When Hf₂C (#166) is calculated with v2-sregTM, the DOS within ~0.2 eV of EF is 0.589 states/eV per atom and the average Fermi velocity is 3.806 10⁵ m/s. We ran SevenNet-0 (machine-learned potential) on NaLiMg₂B₂N₄ (#21) and found that its average volume per atom is 14.0 A^3/atom. We ran r2SCAN+SOC on CsRb2BiF6 (R3) (-1% biaxial strain in the (0001) plane) and found that its E_strain is 0.713 meV atom⁻¹ and its mean in-plane normal stress in the tension-positive convention is -0.462 GPa. We ran B1WC on YIn2Ga2N5 (Imm2) and found that its calculated minimum direct energy gap is 1.656 eV.